First-principles data

LaZnIn (P31m), Cd substituting for Zn (next to 3 In and 6 La), 1 in 9 / DFT-r2SCAN / substitution energy E_sub: 0.12 eV
Au8Ga3Sn2 (C2/m), Ge substituting for Ga (8-fold site), 1 in 6 / r²SCAN+SOC (remark: doubtful: it includes the strain energy of another functional's geometry) / substitution energy E_sub: 0.70 eV
Ga3Al3N2P4 (Pm), Ge on the Ga site (GeGa) (next to 3 N), substitution level 1/6 / DFT-PBEsol / substitution energy E_sub: 1.47 eV
Ti4CuGaN2 (P-6m2), Mn on the Cu site (MnCu), substitution level 1/4 / SevenNet-0 (machine-learned potential) / substitution energy E_sub: 0.35 eV